Calculations on antiperovskite CuCo3N with TASK yield a magnetic moment of 1.01 μB/atom. With PBEsol, we obtain for Cd2TeSO8 (#115) (cell parameters taken from Mg2TeSO8) a calculated energy band gap of 2.88 eV. Calculations on Cd5SnSeTe5 (#6) with GW (G₀W₀@r²SCAN) yield a calculated smallest direct gap of 1.323 eV. Calculations on ordered Mg0.5Cd0.25Zn0.25O (#156) ((0001) plane strained biaxially by +1.2%) with PBEsol yield a directional harmonic mean hole mass ⟨1/mh*⟩⁻¹ of 0.922 m_e, a ΔE vs. the undeformed cell of 1.610 meV per atom and an avg. in-plane stress (+ = tension) of 1.752 GPa. Calculations on ZrBaAs2 (#194) ((10-10) plane strained biaxially by +1%) with BLYP yield a N(E) within ~0.2 eV of EF of 0.184 states/eV per atom. Calculations on Sn2ZrFe2 (#139) with PET-OMat-S (machine-learned potential) yield a V/N of 18.9 Å³/atom. With SevenNet-l3i5 (machine-learned potential), we obtain for SnZrSr2O6 (#25) a frequency of the lowest Γ-point optical mode (negative values denote imaginary frequencies) of 25.48 cm-1. Calculations on KAlO2 (Pbca) (+1.6% biaxial strain in the (001) plane) with r2SCAN yield a first-shell O bond distance (max.) of 1.767 Å and a strain along the (001) plane normal of -1.413 %. Calculations on Sc5SiSe4S (#12) with r2SCAN yield a cell length a of 12.09 Å, a b lattice parameter of 5.449 Å, a cell parameter along the c axis of 7.607 Å, a density of 4.190 g/cc, a nearest-neighbor distance averaged over all atoms of 2.656 Å and a β (conventional cell) of 108.2 °. With PBEsol+SOC, we obtain for UFe2P2 (P4/nmm) a N(E) within ~0.2 eV of EF of 1.208 states/eV per atom, a highest spin moment of any atom of 0.084 μB and a magnitude of the largest atomic orbital magnetic moment of 0.102 μB. Calculations on Al2NiCo4Ru (#166) with PET-OMat-S (machine-learned potential) yield a formation energy per atom of -0.18 eV per atom. Calculations on Ga3Cd (#65) (uniaxially strained by -1% along [010]) with SevenNet-0 (machine-learned potential) yield a V/N of 20.3 Å³/atom. Calculations on Mn4P3 (#12) (under 3 GPa pressure) with PBEsol (remark: doubtful: the cells may be in different spin or electronic states, so their differences needn't come from the stated change) yield a N(E) within ~0.4 eV of EF of 0.883 states/eV per atom, a spin polarization near the Fermi level of 8.89 % and a highest spin moment of any atom of 1.819 μB. Calculations on ScTa2Sn4 (I4/mmm) with HSE06 yield a V/N of 21.6 Å³/atom. With r2SCAN, we obtain for CrMnP2 (#194) a magnetic moment of 0.52 μB/atom. With rVV10, we obtain for CS2 (#64) (under 0.5 GPa pressure) a bulk elastic modulus of 12 GPa.